At the r2SCAN+rVV10 level, Sn6H18F2N2Pd (C2/m, #12) (at 1.5 GPa) shows a lattice parameter a of 10.71 Å, a lattice parameter b of 8.400 Å, a unit-cell edge length c of 9.911 Å, a crystallographic density Dx of 3.952 g/cm3, an average nearest-neighbor distance of 1.591 Å and a shortest bond length from Sn to its first coordination sphere of 1.698 Å. At the r²SCAN level, ZrPd2Cu (I4/mmm, #139) (-1.5% biaxial strain in the (110) plane) shows a lattice parameter a of 3.977 Å, a unit-cell edge length c of 7.717 Å, a crystallographic density Dx of 10.01 g/cm3, an average nearest-neighbor distance of 2.771 Å, a shortest bond length from Zr to its first coordination sphere of 2.771 Å and a maximum first-shell bond length around zirconium of 2.850 Å. According to PBEsol, CoHfF6 (R-3, #148) has a lattice parameter a of 5.641 Å, a unit-cell edge length c of 13.85 Å, a crystallographic density Dx of 4.587 g/cm3 and an average nearest-neighbor distance of 1.993 Å. According to PBEsol, FeIr3Ga2 (P4/mmm) (-1% biaxial strain in the (110) plane) has a lattice parameter a of 2.995 Å, a unit-cell edge length c of 8.952 Å, a crystallographic density Dx of 15.97 g/cm3, an average nearest-neighbor distance of 2.563 Å, a shortest bond length from Ir to its first coordination sphere of 2.553 Å and a maximum first-shell bond length around iridium of 2.627 Å. At the r²SCAN level, Au2InPd7Sn2 (Cm, #8) shows a lattice parameter a of 6.020 Å, a lattice parameter b of 9.141 Å, a unit-cell edge length c of 7.456 Å, a crystallographic density Dx of 12.32 g/cm3, an average nearest-neighbor distance of 2.758 Å and an interaxial angle β in the conventional cell of 101.6 deg. At the r²SCAN level, PbHg6Te7 (R3m, #160) shows a lattice parameter a of 4.663 Å, a unit-cell edge length c of 82.89 Å, a crystallographic density Dx of 7.354 g/cm3 and an average nearest-neighbor distance of 2.866 Å. According to r²SCAN, Ba2RuPbS6 (P4/mmm, #123) (at 2 GPa) has a lattice parameter a of 4.960 Å, a unit-cell edge length c of 9.948 Å, a crystallographic density Dx of 5.260 g/cm3, an average nearest-neighbor distance of 2.611 Å, a shortest bond length from Ru to its first coordination sphere of 2.288 Å and a maximum first-shell bond length around ruthenium of 2.480 Å. At the HSE06 level, Te (P3121) shows a lattice parameter a of 4.652 Å, a unit-cell edge length c of 5.802 Å, a crystallographic density Dx of 5.844 g/cm3, an average nearest-neighbor distance of 2.795 Å, a shortest bond length from Te to its first coordination sphere of 2.795 Å and a maximum first-shell bond length around tellurium of 2.795 Å. In experiments on Te (P3121), a = 4.457, c = 5.927 Å (A8 (Se type), hexagonal, 298 K) and the density is 6.24 g/cm³ (hexagonal-rhombohedral, metallic).